First-principles data

Crystal & Case & Method & Remark & O 1s BE shift (initial state only) vs. mean O BE of the defect-free film [eV] & O 1s BE shift (initial state only, same atom, defective minus pristine) [eV] \\
\hline
amorphous indium gallium oxide with an atomic In:Ga ratio of 2:1 & O atom (bonded to 2 In and 1 Ga; 3.24 Å from the defect) at an O vacancy (charge +2; the missing O was bonded to 2 In and 1 Ga; nearest metals In at 2.0 Å, In at 2.1 Å, Ga at 2.4 Å, In at 2.9 Å and Ga at 3.4 Å) & r2SCAN & not checked against measurements; a learned potential made the glass; includes a lasting rearrangement of the glass; without the cell's charged background, about 0.2 eV higher per unit of positive charge; with the core hole its sign may differ & -0.35 & -0.15 \\
a-InGaZnO (In:Ga:Zn = 2:3:1) & O atom (bonded to 1 In and 2 Ga; 3.03 Å from the defect) at interstitial H (charge -1; as H on metal; nearest metals Zn at 1.6 Å, Zn at 1.8 Å, In at 2.6 Å, Ga at 3.1 Å and Ga at 3.4 Å) & r2SCAN & not checked against measurements; a learned potential made the glass; usually not the lowest form at this charge; includes a lasting rearrangement of the glass; without the cell's charged background, about 0.2 eV higher per unit of positive charge; with the core hole its sign may differ & 0.05 & -0.01 \\
amorphous InGaZnO4 & O atom (bonded to 2 In, 1 Ga and 1 Zn; 2.89 Å from the defect) at interstitial H (charge -1; as H on metal; nearest metals Zn at 1.6 Å, In at 1.9 Å, Zn at 2.5 Å, Ga at 3.5 Å and Ga at 3.5 Å) & r2SCAN & not checked against measurements; a learned potential made the glass; usually not the lowest form at this charge; without the cell's charged background, about 0.2 eV higher per unit of positive charge; with the core hole its sign may differ & 0.49 & 0.05 \\